[r²SCAN+rVV10] clean (100) surface of CaO, top Ca atom (originally bonded to 5 O) carrying 2 Cl and 2 py (the surface has 2 H on its O atoms; py = pyridine), 1.37 nm² surface cell (remark: a state may be metastable; crowded by its periodic images): Bader charge of the Ca atom = 1.55 e, total Bader charge of the ligands = -1.71 e, outward displacement of the Ca atom = 2.38 Å, length of the Ca atom's shortest bond to the surface = 2.16 Å, number of the Ca atom's remaining bonds to the surface = 1